PBEsol + harmonic transition-state theory on rescaled r2SCAN geometries and vibrations gives diffusion of interstitial Cl in N1 Ta1 [P6̄m2, no. 187] (at rest Cl takes a site of N and pushes that atom out, in the fastest direction, along [001]) (remark: not checked against measurements; the small cell strains the interstitial, raising its energy; the small cell strains the saddle, raising its energy; a lower path may have been missed; most of the impurity would be trapped at vacancies, so a measured diffusivity would be lower; reaching this path from the most stable site may cost more) a log10 of the diffusion coefficient in m²/s at 100 °C of -54.7, a log10 of the diffusion coefficient in m²/s at 400 °C of -33.4, a log10 of the diffusion coefficient in m²/s at 800 °C of -23.5, an Arrhenius activation energy Ea of diffusion at 400 °C of 3.55 eV and a log₁₀[D₀/(m² s⁻¹)] at 400 °C of -6.8.